{"formula": "Y4CoCu3", "sg": "Pmm2, no. 25", "xc": "DFT-r2SCAN", "unit-cell parameter a [Å]": 3.761, "length of lattice vector b [Å]": 4.374, "unit cell dimension c [Å]": 10.20}
{"formula": "CaNi6As4", "sg": "P-6m2, no. 187", "case": "Zn_Ni (11-fold site), 1 of 18 replaced", "xc": "DFT-r2SCAN", "unit-cell parameter a [Å]": 6.833, "unit cell dimension c [Å]": 3.752, "avg. dopant–NN distance (11 neighbors) [Å]": 2.671, "relative variation of the volume per atom [%]": 1.592}
{"formula": "Hf2SnGeO8", "sg": "Cmm2, no. 35", "xc": "DD-r2SCANH+SOC", "calculated maximum gap around the Fermi energy [eV]": 5.397, "calculated gap between the highest occupied and lowest unoccupied levels [eV]": 5.397}
{"formula": "MnNiS4", "sg": "C2/m", "case": "sheet, 1 layer", "xc": "rVV10", "cleavage energy Ecl [J/m²]": 0.49}